DFT results

formula & space group & system & method & remark & result \\
\hline
elementary step CH3OH* + Cl* → CH3O* + HCl* on Co(0001) & - & - & harmonic transition-state theory on optB88-vdW//rev-vdW-DF2 & the same calculation in rev-vdW-DF2 missed its lab check on barriers & log10 of the forward rate constant in s⁻¹ (200 °C, per site at unit coverages) 1.9; log10 of the forward rate constant in s⁻¹ (300 °C, per site at unit coverages) 3.9; log10 of the forward rate constant in s⁻¹ (400 °C, per site at unit coverages) 5.3; log10 of the backward rate constant in s⁻¹ (300 °C, per site at unit coverages) 10.8 \\
elementary step CHNH2* + * → CNH2* + H* on Rh(111) & - & - & rev-vdW-DF2 & this method missed its lab check & activation barrier from the adsorbed reactant 0.44 eV \\
α-cristobalite SiO2(101) with 4.9 single silanols per nm² & - & reaction O-H* + SiMe3(NMe2) + MeNH2 → O-SiMe3* + HNMe2 + MeNH2 (first ligand exchange), 1.63 nm² cell & HSE06-D3(BJ)//r2SCAN+rVV10 & not checked against measurements & co-adsorption energy of both molecules before reaction (negative if bound) -1.83 eV; reaction energy (from the separated reactants to the separated products) -0.93 eV; reaction energy (from the separated reactants to the separated products, at the best site found) -1.10 eV; reaction energy (from the separated reactants to the adsorbed products, before desorption) -1.58 eV; desorption energy of both gaseous products 0.65 eV \\
wurtzite GaN & P63mc & Zn on Ga's site, in its lowest form at each charge & r²SCAN & not checked against measurements & lowest principal value of the elastic dipole (positive if it expands the crystal) (charge -1, Fermi level at the valence band top) 1.0 eV; middle principal value of the elastic dipole (positive if it expands the crystal) (charge -1, Fermi level at the valence band top) 1.0 eV; highest principal value of the elastic dipole (positive if it expands the crystal) (charge -1, Fermi level at the valence band top) 4.0 eV \\
interstitial Ru in amorphous HfO2 & - & charge +3, Fermi level at mid-gap, mean over cells' lowest sites & r²SCAN & not checked against measurements; a learned potential made the glass & solution energy (against bulk Ru) 3.32 eV; solution energy (against a free Ru atom) -2.95 eV \\
4-formula-unit perovskite SrTiO3 cell containing 1 Sc and 1 Nb in place of Ti atoms & - & lowest arrangement found, stress-free, space group P1, pseudocubic axes a ≤ b ≤ c & PBEsol on r2SCAN+rVV10 geometries & this method missed its lab check & optical permittivity along a 5.49; optical permittivity along b 5.49; optical permittivity along c 5.59 \\
bare, unpassivated (-111) surface of the monoclinic polymorph of HfO2 & - & Hf atom (bonded to 4 N, and to 2 O of the surface) of intact adsorbed Hf(NEtMe)4, coverage 0.76 per nm² & PBEsol ΔSCF on r2SCAN+rVV10 geometries & not checked against measurements; less sure for a transition metal in a compound & core-level Hf 4f7/2 binding-energy shift (relative to Hf bonded to 4 N in gaseous Hf(NEtMe)4) 0.49 eV \\
RhSi & Pnma & interstitial Si & r²SCAN & this method missed its lab check on diffusion in compounds; a lower path may exist & migration barrier (along a) 1.42 eV; activation energy of diffusion, formation plus migration (along a, stoichiometric crystal at 300 °C) 4.37 eV \\
Zn substituting for Cu at the (101)[010] symmetric tilt grain boundary in θ-CuAl2 & - & 4.34 solute atoms per nm² & r²SCAN & a lower structure of the clean boundary exists; the solute's site lies off the boundary plane & shortest Zn-Al distance 2.47 Å; shortest Zn-Cu distance 2.49 Å; Bader charge of the Zn solute -1.32 e; expansion normal to the boundary, relative to the clean one 0.12 Å \\
N_2O≡Si dangling bond near the Si(001)/Si2N2O interface & - & 3.4 Å into the amorphous Si2N2O from interface 2, total charge 0, reaction: Si• + NH3 → Si-NH2 + H & r2SCAN+rVV10 & one path at one site in one model; the bonds that change differ from those named; the released atom ends up bonded, not free; not checked against measurements & energy of the transition state relative to the neutral dangling bond alone and NH3 in the gas 1.28 eV; energy of the final state relative to the neutral dangling bond alone and NH3 in the gas 0.02 eV \\
cubic SrTiO3 & Pm-3m & Ga on Ti's site, with the pure elements as reservoirs & rev-vdW-DF2 with HSE06 band edges & not checked against measurements & formation energy with Fermi level in mid gap 4.86 eV; most stable charge with Fermi level in mid gap -1 e \\
6-atom Cu cluster on TiN(111) capped by 1 ML F occupying the N sites of the following layer & - & lowest form found, unreacted with the surface & RPBE & the same calculation in r2SCAN+rVV10 missed its lab check; an idealized termination & binding energy per atom against isolated adatoms (positive if bound) 1.70 eV; energy per atom relative to the bulk metal 1.34 eV; binding energy per atom against free atoms (positive if bound) 1.70 eV; energy to split into adsorbed clusters of 4 and 2 atoms 2.46 eV; energy to split into adsorbed clusters of 3 and 3 atoms 2.98 eV \\
reaction CH2N* → HCN* + H* on Si-terminated ZrSi2(021) (axes c < a < b) & - & - & optB88-vdW//rev-vdW-DF2 & not checked against measurements & reaction energy (each species adsorbed separately) 0.20 eV \\
Ruddlesden-Popper phase Sr3Sn2O7 & - & stress-free, space group Cmc21 & GGA-PBEsol & not checked against measurements & lowest zone-center optical phonon (24-atom cell, no LO-TO splitting) 81 cm-1; highest zone-center optical phonon (24-atom cell, no LO-TO splitting) 714 cm-1 \\
hydrogenated amorphous silicon carbon nitride (SiCN:H) with 39 at.% H (model composition Si36N22C28H54) & - & reaction Si-C + H2 → Si-H + H-C of one molecule with one Si-C bond, at one 1.85 Å bond picked as typical, with the attacked Si bonded to 1 H, 1 N and 2 C, and the leaving C to 1 H and 3 Si at angles of 106°, 110° and 116° to the bond, with the molecule beside it, before it reacts & r2SCAN+rVV10 & the glass is a bond-switching model & distance from the attacked Si to the leaving C 1.85 Å; distance from the attacked Si to the molecule's attacking H 4.72 Å; distance from the molecule's attacking H to the transferred H 0.75 Å; distance from the leaving C to the transferred H 4.81 Å \\
amorphous InGaZnO4 of low density (4.75 g/cm³) & - & O atom (bonded to 1 In, 1 Ga and 1 Zn; 3.48 Å from the defect) at an O vacancy (charge 0; the missing O was bonded to 1 Ga and 2 Zn; nearest metals Ga at 1.5 Å, Zn at 1.7 Å, Zn at 2.8 Å, In at 3.1 Å and Ga at 3.6 Å) & HSE06 on r2SCAN geometries & such values missed their lab check; a learned potential made the glass & quadrupole coupling C_Q of ¹⁷O 4.76 MHz \\
the gas-phase dissociative ionization e⁻ + InCl2(OSiMe3) → InCl2 + OSiMe3⁺ (rearranged) + 2 e⁻ & - & - & B2GP-PLYP-D3(BJ)//ωB97X-D3(BJ) & not checked against measurements & thermochemical threshold energy at 0 K 9.69 eV \\
ZrO2:Ga (12.5 cat%) in the monoclinic P21/c phase with compensating V_O on 3.12% of sites & - & clamped to the polar phase's (001) plane at +2% biaxial strain, in its own lowest orientation, one quasi-random Zr28Ga4O62 cell & r2SCAN+rVV10 & - & density 5.719 g/cm³; effective polar phonon frequency 330 cm-1 \\
one additional Na atom in an H-free amorphous SiOC network with 9% C & - & charge +1, mean over cells & DD-PBE0 on r2SCAN geometries & not checked against measurements; the glass is a bond-switching model & barrier to migrate 10 Å from its lowest site 0.59 eV \\
Ru–(cyclic CCHCHCHCH) fragment on the Ru(0001) surface & - & - & rev-vdW-DF2 & this method missed its lab check & formation energy (against Ru(s), CH4(g) and H2(g)) 5.39 eV \\
corundum (Al2O3) & - & H(i)-F(O) complex, charge 0 & r²SCAN & such values missed their lab check, which had only other elements & initial-state Al 2p binding-energy shift from the perfect crystal (one atom 4.7 Å from the defect's centre) -0.18 eV \\
*SiFN(CH3)2 → *SiN(CH3)2 + *F on Mo3Si(110) (Si-terminated) & - & - & optB88-vdW//rev-vdW-DF2 & the same calculation in rev-vdW-DF2 missed its lab check & activation barrier from the adsorbed reactant 0.88 eV \\
pair of neutral W and Hg atoms in vacuum & - & lowest electronic state found, the interaction energy over the bare nuclei's repulsion & scalar-relativistic r2SCAN & not checked against measurements; lacks spin-orbit coupling, which matters here & screening function (2 Å apart) 0.000112; screening function (2.2 Å apart) 4.04e-05; screening function (2.4 Å apart) 5.1e-06; screening function (2.6 Å apart) -1.05e-05; screening function (2.8 Å apart) -1.57e-05 \\
CHCCCH2CHC* → CCHCH2CC* + CH* on Ir(111) & - & - & rev-vdW-DF2 & not checked against measurements & reaction energy (each species adsorbed separately) -0.14 eV \\